Calculated properties

With DFT (r2SCAN), we obtain for tetragonal PbLaPaO2 (I4mm) a resistivity times mean free path along worst axis of 59.5 ×10⁻¹⁶ Ω m² and a spin polarisation of current of -54 %. With r2SCAN+rVV10, we obtain for Cu2AlGeTe4 (I-42m) a resistivity times mean free path along worst axis of 168 ×10⁻¹⁶ Ω m².